With DFT (PBEsol), we obtain for the band of the C-O stretch of CO bonded to W (2 modes per cell) at the reacting site after the step W(CO)6 → W(CO)5* + CO* on clean Mo(110) surface (1.1 nm² cell) (remark: the product may have lower forms) a ⟨d⟩ of the stretching bonds of 1.153 angstrom.

Calculations on the reaction Al* + 3 F* + 2 N2H4(g) → Al vacancy + AlF3(N2H4)2(g) at a top Al atom (originally bonded to 3 F and 3 O) on fluorinated α-Al2O3(0001) with 10.2×10¹⁴ F/cm² (in a rebuilt form of the surface, 1.37 nm² cell) with HSE06-D3(BJ)//r2SCAN+rVV10 (remark: not checked against measurements; the surface has many rebuilt forms, and lower ones may exist) yield an energy of the overall reaction per atom removed of 1.75 eV.

Calculations on gaseous VOF3 (name: trifluorooxovanadium) with G0W0@ωB97X-D3(BJ)//ωB97X-D3(BJ) (remark: not checked against measurements) yield an electron binding energy of occupied level 1, numbered downward from the highest with degenerate levels taken together of 14.3 eV, an electron binding energy of occupied level 2, numbered downward from the highest with degenerate levels taken together of 14.9 eV, an electron binding energy of occupied level 3, numbered downward from the highest with degenerate levels taken together of 15.6 eV, an electron binding energy of occupied level 4, numbered downward from the highest with degenerate levels taken together of 16.1 eV, an electron binding energy of occupied level 5, numbered downward from the highest with degenerate levels taken together of 16.6 eV and an electron binding energy of occupied level 6, numbered downward from the highest with degenerate levels taken together of 17.0 eV.

Calculations on an H atom (of a hydroxyl; nearest O at 0.970 and 2.46 Å; its O has Zn at 2.01 Å (which has 4 O), In at 2.27 Å (5 O), In at 2.62 Å (7 O)) at interstitial H (charge +1; as a hydroxyl; nearest metals Zn at 2.4 Å, In at 2.7 Å, In at 2.8 Å, Zn at 2.9 Å and Ga at 3.2 Å) in amorphous In-Ga-Zn oxide (In:Ga:Zn = 1:4:1) with LAK on r2SCAN geometries (remark: such values missed their lab check, which had only other elements; a learned potential made the glass) yield an electric quadrupole coupling constant C_Q of the ²H nucleus of 0.293 MHz and an asymmetry parameter η of the electric field gradient tensor of 0.02.

With DFT-LDA, we obtain for polar orthorhombic (Pca21) Hf0.5Zr0.5O2 with Sc on 12.5% of the cation sites and W on 6.25% of the cation sites (stress-free, one quasi-random Hf13Zr13Sc4W2O64 cell, uniform polarization reversal with the polar and spacer layers swapping roles) (remark: not checked against measurements) an energy of the polarization-reversed state with respect to the starting state, for a fixed dopant arrangement of -1.3 meV per formula unit and a spontaneous polarization Ps (half the switched charge along c) of 54.7 μC/cm2.

Calculations on the second intermediate in the aqueous oxidation of the Si-P bond of SiH2(OH)-PH2 (a cluster model of phosphorus-doped silicon) by H2O2 (3 further explicit waters, etchant at 1 mol/L, multistep oxidation; at this point: adduct) with ωB97M-V/SMD//B3LYP-D4 yield a partial charge on the leaving phosphorus from intrinsic atomic orbital analysis of -0.17 e.

Calculations on Mg on C's site next to N on C's site in C (Fd-3m) (charge 0, spin 1/2, about Cs symmetry, nucleus: C with 3 C at 1.48 to 1.49 Å and 1 Mg at 1.87 Å, with the most spin) with HSE06 hybrid DFT yield an isotropic ¹³C hyperfine coupling constant of 71.9 MHz, an axial component b of the carbon-13 hyperfine tensor (A∥ = a + 2b) of 59.3 MHz, a net spin within the atom's Voronoi cell of 0.478 electrons, a s-orbital spin population in the atom's PAW sphere of 0.021 electrons and a Np↑ − Np↓ in the atom's PAW sphere of 0.320 electrons.

Calculations on the nucleophilic cleavage by F⁻ of the Si–N bond in the Si(NH2)3-NH2 cluster model of Si3N4 in aqueous media (3 further explicit waters, etchant at 1 mol/L, associative path) with r2SCAN-D4/SMD//B3LYP-D4 (remark: this method missed its lab check) yield a Gibbs free energy of the third intermediate (adduct) relative to the separated reactants at 25 °C of 28.1 kJ/mol.

With harmonic transition-state theory on rev-vdW-DF2, we obtain for the reaction HfCpCl3* → HfCl3* + (Cp)* on Si-terminated HfSi(210) (axes b < c < a) (remark: this method missed its lab check on barriers; DFT didn't follow the whole path) a log10(kf/s⁻¹) at 200 °C of 6.0, a log10(kf/s⁻¹) at 300 °C of 7.3, a log10(kf/s⁻¹) at 400 °C of 8.2, a log10 of the site-normalized backward rate constant in s⁻¹ at unit coverages, 300 °C of 5.7 and a base-10 logarithm of the reactive sticking coefficient at 300 °C of 0.0.

Calculations on the aqueous reaction NH2OH + SiF(OH)2(CH2SiH3) → SiH3(CH3) + SiF(OH)2(ONH2) (undissociated molecules at 1 mol/L in pure water, no explicit solvent) with LC-ωPBE-D3(BJ)/SMD//B3LYP-D4 (remark: checked against only a few measurements) yield a ΔG_rxn at 25 °C of -66.7 kJ/mol.

With r2SCAN+rVV10, we obtain for the reaction CH3* + H* → CH2* + H2(g) (elimination from an adsorbed fragment; the group's H leaves with the other site's H) at two neighbouring atoms of a step's edge (C-CH3 and C-H) on H-covered 4H-SiC(0001) with bilayer steps, apart from the reacting sites (2.62 nm² cell) (remark: not checked against measurements) an energy of reaction to the separated products of 3.92 eV, a ΔEr to the adsorbed product state, prior to desorption of 3.84 eV and an energy of desorption of the gaseous product of 0.08 eV.

Calculations on an ordered monolayer of the carboxylic acid C7H5F9O2 (R-COOH → RCOO* + ½ H2, R = 1H,1H,2H,2H-perfluorohexyl) on bare Ir(111) surface with rev-vdW-DF2 (remark: not checked against measurements; a thicker slab probably binds a little more strongly; a small difference, which magnifies errors) yield a reaction energy per additional molecule as coverage goes from 2.24 to 2.62 nm⁻² (negative if favourable) of -1.3 eV and a reaction energy per additional molecule as coverage goes from 2.62 to 3.14 nm⁻² (negative if favourable) of -1.3 eV.

With PBE0-D3(BJ)//ωB97X-D3(BJ), we obtain for the gas-phase dissociative electron attachment e⁻ + Te(NH2)(NHtBu) → Te(NH2) + NHtBu⁻ (remark: not checked against measurements) a thermodynamic threshold (T = 0 K) of 1.47 eV.

Calculations on zinc-site antimony (SbZn) in zinc oxide (net spin 1 μB at charge +2 and 0 μB at charge +1) with HSE06 hybrid DFT (remark: one charge is never the lowest (negative U); such barriers missed their lab check, and real ones can be far lower) yield a classical activation energy for electron capture at charge +2, from the CC diagram of 0.11 eV, an electron capture barrier from Marcus theory (initial charge state +2) of 0.03 eV, a classical barrier for hole capture at charge state +1 (configuration-coordinate diagram) of 0.07 eV and a Marcus barrier for valence-band hole capture by the +1 charge state of 0.09 eV.

With r2SCAN ΔSCF on r2SCAN+rVV10 geometries, we obtain for a Zr atom (in C6H18N3Zr; bonded to 3 N, and to 2 O of the surface) of the adsorbed product of the step O-Zr(NEtMe)3* + NH3 → O-Zr(NH2)(NEtMe)2* + HNEtMe (earlier: Zr(NEtMe)4 binds at O-H and loses NEtMe as HNEtMe) on α-cristobalite SiO2(101) with 4.9 single silanols per nm² (coverage 0.61 per nm²) (remark: not checked against measurements; the product may have lower forms; less sure for a transition metal in a compound) a core-level Zr 3d5/2 binding-energy shift (relative to Zr bonded to 4 N in gaseous Zr(NEtMe)4) of 1.04 eV, an initial-state part of the Zr 3d5/2 shift (relative to Zr bonded to 4 N in gaseous Zr(NEtMe)4) of 1.29 eV and a final-state (screening) part of the Zr 3d5/2 shift (relative to Zr bonded to 4 N in gaseous Zr(NEtMe)4) of -0.25 eV.

Calculations on wurtzite-type GaN containing 8.33 at.% substitutional phosphorus on an anion basis (stress-free, Ga48P4N44 cell) with r2SCAN meta-GGA (remark: not checked against measurements) yield a c-axis longitudinal acoustic velocity with piezoelectric stiffening of 7.96 km s⁻¹.